crystal; case; method; remark; decadic logarithm of the uptake rate ratio r(Ru(0001))/r(HfO2) at 150 °C; decadic logarithm of the uptake rate ratio r(Ru(0001))/r(HfO2) at 250 °C; decadic logarithm of the uptake rate ratio r(Ru(0001))/r(HfO2) at 350 °C
clean Ru(0001) vs. amorphous HfO2 with 6.7 OH/nm²; "initial uptake of tetrakis(dimethylamido)hafnium after the inhibitor hexamethyldisilazane (100 Pa; a layer with a one-molecule gap in each cell wherever it stays), precursor at 10 Pa"; transition-state theory on r2SCAN+rVV10 (no better than guessing on published processes); "this method missed its lab check on sticking probabilities; first steps on ideal surfaces, not a film's selectivity; one patch of a glass that a learned potential made; this approach missed its lab check on selectivity"; 0.0; 0.0; 0.0